We ran LDA on a neutral B-on-Al antisite in GaAlBN3 [Cc] (36-atom cell, from the pure elements) (remark: doubtful: it includes the strain energy of another functional's geometry) and found that its ΔEf is 1.63 eV.

When a neutral C interstitial in Fe6GeSi [P4/mmm, No. 123] (32-atom cell, from the pure elements) is calculated with r²SCAN (remark: doubtful: it includes the strain energy of another functional's geometry), the ΔEf is 2.40 eV.

We ran GGA-PBEsol on a neutral Zn vacancy (site 1 of 3) in MgCd4Zn3O8 [P3m1, No. 156] (48-atom cell, from the pure elements) and found that its ΔEf is 5.42 eV.

We ran BEEF-vdW on a neutral vanadium-on-Ti antisite in TiNbV4 [F-43m, No. 216] (24-atom cell, from the pure elements) (remark: doubtful: it includes the strain energy of another functional's geometry) and found that its ΔEf is 0.17 eV.

We ran r²SCAN on a neutral Rh vacancy in La4RhGa3 [Pmm2, No. 25] (32-atom cell, from the pure elements) and found that its ΔEf is 1.94 eV.

When a neutral In vacancy in MgZr9In2 [P4/mmm] (24-atom cell, from the pure elements) is calculated with PET-OMat-S (machine-learned potential), the ΔEf is 3.28 eV.

We ran PET-MAD-S 1.6 (machine-learned potential) on a neutral Y vacancy (next to 2 As, 1 P and 3 Te) in Y6As2PTe3 [P-1, No. 2] (36-atom cell, from the pure elements) and found that its ΔEf is 2.23 eV.

We ran N12 on a neutral Ir-on-Ta antisite in TaIr5 [Cmmm, No. 65] (36-atom cell, Ta-rich) (remark: doubtful: it includes the strain energy of another functional's geometry) and found that its ΔEf is 3.49 eV.

When a neutral Fe vacancy in FeMoO4 [F-43m, No. 216] (24-atom cell, from the pure elements) is calculated with r²SCAN (remark: doubtful), the ΔEf is 1.33 eV.

We ran r²SCAN on a neutral Si-on-Mn antisite in LaMn2BSi2 [P4/mmm, No. 123] (24-atom cell, from the pure elements) (remark: doubtful: the result may owe much to the strain of another method's geometry) and found that its ΔEf is 1.97 eV.

When a neutral In-on-Y antisite (next to 2 In, 3 Te and 10 Y) in Y10In3Te3 [P-62m] (32-atom cell, from the pure elements) is calculated with PET-OMAD-S (machine-learned potential), the ΔEf is 0.98 eV.

When a neutral Mg vacancy (site 3 of 4) in Mg4Ni5Sn6 [Cm, No. 8] (45-atom cell, from the pure elements) is calculated with HSE (remark: doubtful: it includes the strain energy of another functional's geometry), the ΔEf is 2.23 eV.